With PW91, we obtain for monoclinic ordered W0.75Mo0.25Se1.25S0.25Te0.5 in #6 (remark: doubtful: it includes the strain energy of another functional's geometry) an energy of mixing from W3MoS6Te2 and W3MoSe6Te2 in the Pm structure of 6.246 meV/atom.
With PW91, we obtain for monoclinic ordered W0.75Mo0.25Se0.75S0.75Te0.5 in #6 (remark: doubtful: it includes the strain energy of another functional's geometry) an energy of mixing from W3MoS6Te2 and W3MoSe6Te2 in the Pm structure of 14.38 meV/atom.